Computed values

1. Ni2GeS4 (#227): r²SCAN+rVV10 total magnetic moment per atom 0.0 μB/atom
2. FeGeTe3 (R3m): r²SCAN+rVV10 total magnetic moment per atom 0.0 μB/atom
3. CdSnSb2 (I-42d): r²SCAN+rVV10 total magnetic moment per atom 0.0 μB/atom
4. Na7GaCr10O20 (R3m): r²SCAN+U total magnetic moment per atom 0.0 μB/atom
5. Mn3CoP3 (#6): r²SCAN+rVV10 total magnetic moment per atom 0.5 μB/atom
6. Au2Al3Si5 (#35): r2SCAN total magnetic moment per atom 0.0 μB/atom
7. HfInBiSe (#35): r²SCAN+rVV10 total magnetic moment per atom 0.0 μB/atom
8. Y3B (P6322): r2SCAN total magnetic moment per atom 0.4 μB/atom